InGa2Se4 (P-42m) | BEEF-vdW | average DOS within approximately ±0.2 eV of the Fermi level: 0.351 states/eV per atom
V$_{2}$HfN (P4/nmm, No. 129) | HSE12s+SOC | average DOS within approximately ±0.2 eV of the Fermi level: 0.610 states/eV per atom
FeCsSb (P4/nmm, No. 129) | DFT-PBEsol | average DOS within approximately ±0.2 eV of the Fermi level: 1.180 states/eV per atom | largest local magnetic moment (spin contribution): 2.166 μ_B
WMoGe$_{4}$ (Cmmm, No. 65), at 12 GPa | DFT-PBEsol | average DOS within approximately ±0.2 eV of the Fermi level: 0.224 states/eV per atom
ReMoTiSe$_{6}$ (P3m1, No. 156) | PBEsol+SOC | average DOS within approximately ±0.2 eV of the Fermi level: 0.464 states/eV per atom | largest local magnetic moment (spin contribution): 0.173 μ_B | largest magnitude of the atomic orbital moment μ$_{L}$: 0.081 μ_B
PdSi$_{2}$ (I4/mmm, No. 139) | OFR2 | average DOS within approximately ±0.2 eV of the Fermi level: 0.451 states/eV per atom | ⟨v$_{F}$⟩: 6.945 10⁵ m/s | total-energy difference E − E_C2/m: 242.9 meV/atom
δ-SnAu, +2% biaxial strain in the (0001) plane, other dimensions held | DFT-PBEsol | average DOS within approximately ±0.2 eV of the Fermi level: 0.337 states/eV per atom | ⟨v$_{F}$⟩: 11.37 10⁵ m/s | strain energy E$_{s}$: 9.915 meV/atom | average of the two in-plane principal stresses (tension taken as positive): 3.569 GPa
Al$_{4}$InRu$_{5}$ (P4/mmm, No. 123), on the lattice of Fe5InAl4 | BLYP | average DOS within approximately ±0.2 eV of the Fermi level: 0.745 states/eV per atom